DFT results

GaVO4 [P2/c], (111) surface; r²SCAN; surface energy per unit area 0.7 J m-2
CaCu6As4(105) surface [I4/mmm, tetragonal]; r²SCAN; surface energy per unit area 0.5 J m-2